Computed values

AgHg2AlS4 (I-42m, no. 121) | r²SCAN (remark: doubtful) | direction-averaged hole mass m_h (harmonic mean): 1.106 mₑ
C3H5AuIN (P21/m, no. 11) | rVV10 (remark: doubtful) | direction-averaged hole mass m_h (harmonic mean): 1.732 mₑ
CuAlF4 (P-43m, no. 215) | GGA-PBEsol (remark: doubtful) | direction-averaged hole mass m_h (harmonic mean): 8.651 mₑ
Rb2SiH6 (Fm-3m, no. 225), -3% biaxial strain in the (111) plane, other dimensions held | vdW-DF2 | direction-averaged hole mass m_h (harmonic mean): 1.418 mₑ
AgCuAl2S4 (I-42m, no. 121) | WC | direction-averaged hole mass m_h (harmonic mean): 0.582 mₑ
AuPF6 (C2/c, no. 15) | HSE (remark: doubtful) | direction-averaged hole mass m_h (harmonic mean): 5.848 mₑ
C4Cl6 (C2/m) | r2SCAN+rVV10 | direction-averaged hole mass m_h (harmonic mean): 2.181 mₑ
CsNa2SbSe4 (I-42m, no. 121), +1.6% uniaxial strain along [100] | GGA-PBEsol | direction-averaged hole mass m_h (harmonic mean): 1.936 mₑ | strain energy per atom: 0.718 meV/atom | stress along the uniaxial loading direction (positive for tension): 0.432 GPa
Co8P8Te5Se3 (P1, no. 1), -3% biaxial strain in the (001) plane, other dimensions held | r²SCAN (remark: doubtful: the cell isn't fully relaxed) | direction-averaged hole mass m_h (harmonic mean): 0.450 mₑ | strain energy per atom: 34.26 meV/atom | average in-plane stress (tensile positive): -12.32 GPa
PbGeSeO6 (P312, no. 149) | r²SCAN | direction-averaged hole mass m_h (harmonic mean): 0.603 mₑ | shear modulus (VRH average): 58.02 GPa | E_Hill: 150.8 GPa | elastic modulus C11: 271.2 GPa | elastic modulus C12: 115.2 GPa
Cs2Te3 (Cmc21, no. 36), +2% uniaxial strain along [100], other dimensions held | GGA-PBEsol | direction-averaged hole mass m_h (harmonic mean): 0.744 mₑ | strain energy per atom: 1.487 meV/atom | stress along the uniaxial loading direction (positive for tension): 0.546 GPa
TlNO2 (P3121, no. 152), +1.2% biaxial strain in the (0001) plane | GGA-PBEsol | direction-averaged hole mass m_h (harmonic mean): 1.373 mₑ | strain energy per atom: 0.317 meV/atom | average in-plane stress (tensile positive): 0.511 GPa
Cs2LiFeCl6 (Fm-3m, no. 225) | r²SCAN (remark: not the ground state; doubtful) | direction-averaged hole mass m_h (harmonic mean): 1.206 mₑ
chalcopyrite CuBS2 | GGA-PBEsol | direction-averaged hole mass m_h (harmonic mean): 0.596 mₑ
Li2CdSiS2Se2 (Cc, no. 9) | r²SCAN | direction-averaged hole mass m_h (harmonic mean): 0.904 mₑ
Hf2SnS4Se2 (P3m1, no. 156), at 0.5 GPa | r2SCAN+D3(BJ) | direction-averaged hole mass m_h (harmonic mean): 0.342 mₑ
BeLi2F4 (I-42m, no. 121) | PBEsol+D3(BJ) | direction-averaged hole mass m_h (harmonic mean): 1.950 mₑ
SrTaH7 (P21/m, no. 11), at 9 GPa | r²SCAN | direction-averaged hole mass m_h (harmonic mean): 0.792 mₑ
Al7As3Sb4 (R3, no. 146) | r²SCAN | direction-averaged hole mass m_h (harmonic mean): 0.236 mₑ
LiYbO2 (R-3m, no. 166) | GGA-PBEsol (remark: 4f levels left out) | direction-averaged hole mass m_h (harmonic mean): 1.621 mₑ | shear modulus (VRH average): 50.44 GPa | E_Hill: 129.4 GPa | elastic modulus C11: 272.5 GPa | elastic modulus C12: 78.46 GPa
Ga4Al3As7 (R3, no. 146) | DFT-LDA (remark: doubtful: the result may owe much to the strain of another method's geometry) | direction-averaged hole mass m_h (harmonic mean): 0.134 mₑ
C4H3F2N (Pbca, no. 61), at 2 GPa | rVV10 | direction-averaged hole mass m_h (harmonic mean): 2.068 mₑ
Sb2SnTeSe4 (P1, no. 1) | GGA-PBEsol | direction-averaged hole mass m_h (harmonic mean): 0.508 mₑ
Ca4SbBr5 (C2/m), +3% uniaxial strain along [010] | r²SCAN | direction-averaged hole mass m_h (harmonic mean): 0.648 mₑ | strain energy per atom: 3.777 meV/atom | stress along the uniaxial loading direction (positive for tension): 1.196 GPa
HfW2O8 (P-3m1, no. 164) | r2SCAN+D3(BJ) (remark: doubtful) | direction-averaged hole mass m_h (harmonic mean): 3.273 mₑ
SrCu2O2 (I41/amd), -2% biaxial strain in the (100) plane | HLE16 | direction-averaged hole mass m_h (harmonic mean): 1.325 mₑ
MgAl2GeO6 (R-3, no. 148) | DFT-LDA | direction-averaged hole mass m_h (harmonic mean): 2.113 mₑ
Na2LiSbTe4 (I-4) | TASK | direction-averaged hole mass m_h (harmonic mean): 0.713 mₑ
C10HgMn2O10 (P-1, no. 2), at 3 GPa | r²SCAN | direction-averaged hole mass m_h (harmonic mean): 2.917 mₑ
C2CdN2Se2 (P21/c, no. 14) | HSE06+D3(BJ) | direction-averaged hole mass m_h (harmonic mean): 1.172 mₑ
Cs2Hg2Br2I3Cl (Pm, no. 6), +1.6% uniaxial strain along [001] | r²SCAN (remark: doubtful: the cell may not be fully relaxed) | direction-averaged hole mass m_h (harmonic mean): 1.936 mₑ
Ba2LaTaO6 (P21/c, no. 14), +6.75% shear strain between [001] and [010] | GGA-PBEsol | direction-averaged hole mass m_h (harmonic mean): 2.053 mₑ | strain energy per atom: 8.252 meV/atom | σ_shear: 2.772 GPa